Simulation summary

## MgSc6Cu5 (Cmmm), neutral Sc vacancy (V_Sc) (next to 6 Cu, 2 Mg and 6 Sc), supercell size: 36 atoms
HSE12 results
average DOS within approximately ±0.4 eV of the Fermi level: 0.508 states/eV per atom

## Fr2KCdF6 (I4/m)
PBEsol results
remark: doubtful: the average over energy may be far from the value at the Fermi level itself, and can even change the other way
average DOS within approximately ±0.4 eV of the Fermi level: 0.610 states/eV per atom

## Ti2GaC (R-3m), neutral C vacancy (V_C), supercell size: 28 atoms
HSE06 results
average DOS within approximately ±0.4 eV of the Fermi level: 0.350 states/eV per atom

## Y4ZnSe3 (I4/mmm), neutral Zn vacancy (V_Zn), supercell size: 32 atoms
vdW-DF results
average DOS within approximately ±0.4 eV of the Fermi level: 0.490 states/eV per atom

## Pt4NiCuAl9 (Cm), neutral Pt vacancy (V_Pt) (site 1 of 4), supercell size: 45 atoms
HSEsol results
average DOS within approximately ±0.4 eV of the Fermi level: 0.349 states/eV per atom

## Ba3InO (R-3m), Pb replacing In (Pb_In), 1 of 7 replaced
HSEsol results
average DOS within approximately ±0.4 eV of the Fermi level: 0.632 states/eV per atom

## SrY2Ag2Al7 (C2/m)
SOGGA results
average DOS within approximately ±0.4 eV of the Fermi level: 0.418 states/eV per atom

## AgAuCu4Ga2Te8 (Imm2)
HSE06 results
average DOS within approximately ±0.4 eV of the Fermi level: 0.372 states/eV per atom
E_mix (ref. AuCu2GaTe4 and AgCu2GaTe4, both Amm2): -0.566 meV per atom